DFT results

Q: What does r²SCAN+rVV10 give for C13H9N3O2 in P21?
A: The mean Bader basin volume (C) is 10.5 Å³, the mean Bader basin volume (H) is 6.1 Å³, the mean Bader basin volume (O) is 15.6 Å³ and the mean Bader basin volume (N) is 10.6 Å³.

Q: What does r²SCAN+rVV10 give for monoclinic lithium tartrate in Cc, no. 9?
A: The elastic constant (C46) is 2.1 GPa.

Task: estimate the DFT-r2SCAN result for trigonal Rb2NpF6 in P-31m, no. 162.
Answer: sizes of spin moments (with spin-orbit coupling, Np) 2.45 μB and net spin moment (with spin-orbit coupling) 2.87 μB per formula unit

Q: What does DFT-r2SCAN give for orthorhombic Nb12IrGa3 in Pmmm, no. 47?
A: The permittivity at 633 nm (ε1) is -5.9 and the permittivity at 633 nm (ε2) is 33.

Task: estimate the r²SCAN shifted to the HSE06 gap result for rhombohedral La6AmO12 in R-3, no. 148.
Answer: calculated onset above band gap 0.19 eV, onset of direct absorption at 10 per μm 3.92 eV, direct absorption at 589 nm 0.0072 per μm and efficiency of an ideal solar cell 0.5 μm thick by direct absorption 17.5 %

Task: estimate the DFT-r2SCAN result for monoclinic NaEuPS4 in P2_1/m, no. 11.
Answer: electron mass (along b) 0.59 m_e, electron mass (at 20° from [10−1]) 0.77 m_e and electron mass (at 6° from [101]) 3.3 m_e

Q: What does DFT-r2SCAN give for Zr2Rh3In2 in R-3m?
A: The plasma frequency is 3.47 eV, the rms Fermi velocity is 5.56 ×10⁵ m/s, the resistivity times mean free path is 23.3 ×10⁻¹⁶ Ω m², the lowest plasma frequency is 3.19 eV, the highest plasma frequency is 3.99 eV and the resistivity times mean free path along best axis is 17.8 ×10⁻¹⁶ Ω m².

Task: estimate the DFT-r2SCAN result for Mg4PtAg in C2/m.
Answer: permittivity at 633 nm (ε1) -12 and permittivity at 633 nm (ε2) 18